DFT results

When ordered Ga₀.₇₅Al₀.₂₅As in I-42m ((100) in-plane biaxial strain of +0.5%) is calculated with r²SCAN, the lattice constant c is 11.39 Å, the density is 4.855 g/cm³, the mean distance to the nearest neighbour is 2.459 Å, the shortest distance from As to its first shell of neighbours is 2.458 Å, the longest distance from As to its first shell of neighbours is 2.461 Å and the strain normal to the (100) plane is -0.445 %.
We ran GGA-PBEsol on Sr₂TiNbO₆ in I4/m (-1% strain applied along the [100] axis) and found that its volume is 12.3 Å³ per atom.
We ran PBE0@PBE on ordered W₀.₅Mo₀.₅O₃ in P2₁ (uniaxial ε_[010] = +3%, ε_⊥ = 0) and found that its calculated band gap is 3.64 eV.
When Pt₃Zn₇ in Im-3m is calculated with PET-OMAD-S (machine-learned potential) (remark: without LO-TO splitting), the highest zone-center phonon frequency is 246 cm⁻¹.